DFT results

LAK on r2SCAN geometries gives an In atom (bonded to 6 O at 2.05 to 2.61 Å) in low-density a-InGaZnO4 (ρ = 5.24 g/cm³) (defect-free, quenched sample 8) (remark: such values missed their lab check, which had only other elements; a learned potential made the glass) a ¹¹⁵In quadrupolar coupling constant C_Q of -209 MHz.
scalar-relativistic CCSD(T) gives a neutral Mg atom interacting with a neutral Rh atom in vacuum (lowest electronic state found, classical scattering by the repulsive part of the potential, by centre-of-mass energy) (remark: not checked against measurements) a diffusion cross-section Q⁽¹⁾ at E = 100 eV of 3.51 Å², a diffusion cross-section Q⁽¹⁾ at E = 300 eV of 2.10 Å², a diffusion cross-section Q⁽¹⁾ at E = 1000 eV of 1.04 Å² and a diffusion cross-section Q⁽¹⁾ at E = 3000 eV of 0.495 Å².
optB88-vdW//rev-vdW-DF2 gives the reaction Al(hfac)(CH3)2* → Al(CH3)2* + hfac* on Rh(111) (hfac: hexafluoroacetylacetonate) (remark: this method puts whole depositions too far uphill; a bond is so stretched that an adsorbate may be little more than its pieces) a ΔE_rxn (species adsorbed separately) of 0.96 eV.
rev-vdW-DF2 gives an ordered monolayer of the thiol C10H5F17S (R-SH → RS* + ½ H2, R = 1H,1H,2H,2H-perfluorodecyl) on pristine (111) facet of Au (remark: this kind of calculation missed its lab check; without the metal adatoms that real thiolates bind; without the herringbone reconstruction) a coverage Γ of lowest E per molecule (tested at 2.29, 2.75 and 3.43) of 2.29 molecules/nm².
r²SCAN predicts that an O atom (bonded to 2 In and 1 Zn at 1.98 to 2.11 Å) in a-InGaZnO (In:Ga:Zn = 5:1:3) (defect-free, quenched sample 1) (remark: such values missed their lab check; a learned potential made the glass) has a C_Q (e²qQ/h) of ¹⁷O of 5.44 MHz and a ηQ of 0.28.
scalar-relativistic ωB97M-V gives a neutral Ga atom interacting with a neutral Tc atom in vacuum (lowest electronic state found, relative to the separate atoms) (remark: not checked against measurements) an interaction energy at a separation of 0.7 Å of 604.4 eV, an interaction energy at a separation of 0.8 Å of 359.4 eV, an interaction energy at a separation of 0.9 Å of 223.5 eV, an interaction energy at a separation of 1 Å of 141.8 eV, an interaction energy at a separation of 1.1 Å of 90.50 eV and an interaction energy at a separation of 1.2 Å of 58.11 eV.
r2SCAN+rVV10 gives a gain peak (mostly the antisymmetric deformation of CH3 bonded to N; the higher in wavenumber of 2 such) in the infrared difference spectrum (after less before, reacting groups only, field normal to the surface, 20 cm-1 line width) of the step N-H* + SiMe3(NMe2) → N-SiMe2(NMe2)* + CH4 on (0001) face of beta-Si3N4 carrying 6.0 NH2 sites and 6.0 NH sites per nm² (1.5 nm² cell) (remark: not checked against measurements; the product may have lower forms) an increase in IIR per cell, reported as one line of the same peak amplitude of 12 km/mol.
rev-vdW-DF2 gives the reaction HCl* → Cl* + H* on Ru/Si-terminated CsCl-type RuSi(110) (remark: not checked against measurements) a ΔE_rxn (species adsorbed separately) of -0.74 eV.